First-principles data

According to r²SCAN, a Si dangling bond (backed by three N) near the interface of Si3N4 on the polar faces of Al0.25Ga0.75N (1.0 Å into the amorphous Si3N4 from interface 2, the N face, (000-1), of Al0.25Ga0.75N against Si3N4, total charge 0, reaction: Si-H + NH3 → Si-NH2 + H2) (remark: one path at one site in one model; not checked against measurements) has a forward barrier of 1.98 eV, a reverse barrier of 1.22 eV and a reaction energy (final less initial state) of 0.76 eV. At the RPBE level, a regular Si-N bond near the interface of Si3N4 on Si(001) (0.5 Å into the Si from interface 1, total charge 0, reaction: among the atoms of Si-N + HF, a step that breaks F-H and forms Si-F and N-H) (remark: one path at one site in one model; a more direct path may be much lower; not checked against measurements) shows a forward barrier of 0.56 eV and a reverse barrier of 0.58 eV.